Simulation summary

compound & symmetry & theory & enthalpy of formation [eV/atom] & experiment \\
\hline
CrO3 & Ama2 & DFT (PBE) & -1.65 & CrO3 (orthorhombic, Ama2): formation enthalpy -584 kJ/mol \\
ScMgIn & Cmmm & DFT (r2SCAN) & -0.35 & - \\
YB3O6 & C2 & hybrid DFT (HSE06) & -2.86 & - \\
Ni3Sc2O6 & C2/m & r2SCAN+U & -2.39 & - \\
ZrNiGa & P6_3/mmc & DFT (r2SCAN) & -0.60 & - \\
TiFe2C & P4/nmm & r2SCAN+rVV10 & -0.41 & - \\
Sr2NiCrO5 & Ima2 & r2SCAN+U & -2.35 & - \\
Sc2O3 & C2/m & DFT (PBE) & -3.42 & Sc2O3 (C-type (bcc), Ia-3): formation enthalpy -1909 kJ/mol (298.15 K) \\
FeCo4Al3 & Im-3m & DFT (PBE) & -0.45 & - \\
Sr2BiFeO6 & P21/c & r2SCANh & -2.14 & - \\
SmAgSe2 & R-3m & r2SCAN+rVV10 & -1.38 & - \\
Ba4NI4F & I222 & r2SCAN+rVV10 & -2.17 & - \\